First-principles data

monoclinic ordered Ta3ZnGa0.5Al1.5 (space group C2, #5)
functional: r2SCAN meta-GGA
mean atomic volume: 16.2 Å^3/atom